Simulation summary

Within HSE, Zr6C3N (C2, no. 5) is found to have a V/N of 15.3 Å³ per atom.
La2Rh4PtBi3 (P-4m2, no. 115) was studied in MACE-MPA-0 (machine-learned potential), where its V/N equals 22.5 Å³ per atom.